| Crystal | Symmetry | Method | zz component of the Ba electric-field-gradient tensor in its principal axis system [×10²¹ V/m²] | Asymmetry parameter of the electric field gradient at Ba | Magnitude of the Ba quadrupole coupling constant [MHz] | Position of the highest-frequency peak in the barium NQR spectrum [MHz] | zz component of the Ge electric-field-gradient tensor in its principal axis system [×10²¹ V/m²] | Asymmetry parameter of the electric field gradient at Ge |
|---|---|---|---|---|---|---|---|---|
| Ba2Pt6GeSi | #12 | r²SCAN | -4.91 | 0.95 | 28.0 | 16.0 | -8.20 | 0.21 |